Formula	Space group	System	Functional	Remark	γ_surf [J m⁻²]	lab value
monoclinic Y4RhNi(110)	C2/c	12.4 Å film	HSEsol	doubtful: it includes the strain energy of another functional's geometry	1.06	-
tetragonal Zr3Pd5(110)	P4/mmm	7.3 Å film	r²SCAN	-	1.54	-
Pd2AuCu2	C2/m	(001) surface, 12.9 Å film	HSE	doubtful: it includes the strain energy of another functional's geometry	1.50	-
Mg2Ru2P	P4/mbm	(100) surface, 12.0 Å film	DFT-LDA	doubtful: it includes the strain energy of another functional's geometry	2.16	-
monoclinic Fe3Ni7(100)	C2/m	12.4 Å film	EAM (force field)	-	1.92	-
tetragonal Pt4AgZn5(110)	P4/mmm	8.0 Å film	PET-OMAD-S (machine-learned potential)	-	1.56	-
hexagonal HfRhGe(10-10)	P-62m	22.7 Å film	GGA-PBEsol	-	2.48	-
tetragonal Pd5Ag4Zn(110)	P4/mmm	4.0 Å film	rev-vdW-DF2	doubtful: it includes the strain energy of another functional's geometry	1.46	-
beta-cobalt(111)	-	18.0 Å film	MEAM (force field)	-	2.09	Co (Fm-3m): mean surface energy = 1.95 J/m² (solid-vapour, near melting point)
trigonal InMnGaF6(11-20)	P312	8.1 Å film	r2SCAN+rVV10	doubtful: it includes the strain energy of another functional's geometry	0.49	-
tetragonal Zr2Al3(110)	P4/m	9.4 Å film	PET-OMAD-S (machine-learned potential)	-	2.17	-
Pt6Ag5	C2/m	(100) surface, 22.1 Å film	PET-OMAD-S (machine-learned potential)	-	1.77	-
hexagonal BaAgSi(11-20)	P6_3/mmc	8.7 Å film	HISS	doubtful: it includes the strain energy of another functional's geometry	0.78	-
MnCu2Zn6	C2/m	(010) surface, 5.7 Å film	PET-OMat-S (machine-learned potential)	not the ground state	1.11	-
tetragonal CaMgYZn(110)	P4mm	7.6 Å film	HSE12s	doubtful: it includes the strain energy of another functional's geometry	0.81	-
rhombohedral MgSc2Se(11-20)	R-3m	9.0 Å film	GGA-PBEsol	-	1.04	-
tetragonal Co3Pd(100)	I4/mmm	3.6 Å film	TM	doubtful: it includes the strain energy of another functional's geometry	2.54	-
rhombohedral YSc2N(11-20)	R-3m	9.7 Å film	GGA-PBEsol	-	1.39	-
monoclinic Mg2GeSi2O8(001)	C2/m	15.2 Å film	optB88-vdW	doubtful: it includes the strain energy of another functional's geometry	1.91	-
Ru4NiSi5	C2/m	(100) surface, 5.9 Å film	HSE	doubtful: it includes the strain energy of another functional's geometry	1.82	-
tetragonal PtAu5Ag4(101)	P4/mmm	11.3 Å film	r²SCAN	-	1.19	-
AgInZrTe3	P21/m	(010) surface, 4.1 Å film	r²SCAN	-	0.24	-
rhombohedral RbLi2InCl6(11-20)	R-3	12.7 Å film	mBEEF	doubtful: it includes the strain energy of another functional's geometry	0.17	-
orthorhombic Ru3GaAl2(010)	Cmmm	19.0 Å film	HSE03	doubtful: it includes the strain energy of another functional's geometry	2.50	-